compound, space group, method, absorption cross section per unit volume of a small sphere in water from 400 to 700 nm [μm²/μm³], absorption cross section per unit volume of a small sphere in water from 700 to 1350 nm [μm²/μm³]
Sr2RhAs2, C2/m, r2SCAN+rVV10, 22, 9.2